CCSD(T)//ωB97X-D3(BJ) gives the process e⁻ + CH2CN → CN⁻ + CH2 (DEA, gas phase) (parent molecule: cyanomethyl radical) (remark: not checked against measurements) a thermochemical threshold energy at 0 K of 1.95 eV.
ωB97M-V//ωB97X-D3(BJ) predicts that the gas-phase dissociative ionization e⁻ + LaH(vinyl)2 → La(vinyl)2⁺ + H + 2 e⁻ (remark: not checked against measurements) has a thermochemical threshold energy at 0 K of 7.79 eV.
r2SCAN-D4//ωB97X-D3(BJ) gives the gas-phase dissociative ionization e⁻ + Ir(C5Me5)(CO) → Ir(C5Me5) + CO⁺ + 2 e⁻ (remark: not checked against measurements; a ground state's spin is unsure) a thermochemical threshold energy at 0 K of 17.08 eV.
r2SCAN-D4//ωB97X-D3(BJ) gives the gas-phase dissociative ionization e⁻ + Sb(SiMe3)3 → Sb(SiMe3)2⁺ + SiMe3 + 2 e⁻ (remark: not checked against measurements; a ground state's spin is unsure) a thermochemical threshold energy at 0 K of 9.70 eV.